Simulation summary

According to rev-vdW-DF2, the band of the Si-O stretch of O bonded to Ru and Si (one mode per cell) at the reacting site after the step O-H* + Ru(EtCp)(dmpd) → O-Ru(EtCp)* + Hdmpd (dmpd = 2,4-dimethylpentadienyl) on Q³ α-cristobalite SiO2(101) surface (4.9 SiOH nm⁻²) (1.6 nm² cell) (remark: not checked against measurements; the product may have lower forms) has an infrared intensity I⊥ (per cell, field perpendicular to the surface plane) of 220 km/mol.
According to r2SCAN+rVV10, the band of the umbrella of CH3 bonded to C (3 modes per cell) at the reacting site after the step Si-H* + Hf(NEtMe)4 → Si-Hf(NEtMe)3* + HNEtMe on Si(100)-(2×1)-H phase with all dimers doubly occupied as H–Si–Si–H (1.2 nm² cell) (remark: not checked against measurements; this method's intensities are noisy on Si and Ge, and weak ones by twofold or more; the product may have lower forms) has an infrared intensity I⊥ (per cell, field perpendicular to the surface plane) of 9.4 km/mol.